Calculated properties

- V4AlGeC2 (#187): DFT-r2SCAN reflectance at 450 nm 49 %, reflectance at 550 nm 48 %, reflectance at 633 nm 48 %, reflectance at 650 nm 48 %
- BaAgPdF6 (#1): r2SCAN shifted to the HSE06 gap real part of the refractive index at 589 nm with the electric field 26° off the a axis 1.82, refractive index at 589 nm for light polarized at 33° to b 1.88, principal refractive index at 589 nm (axis inclined 20° to c) 1.90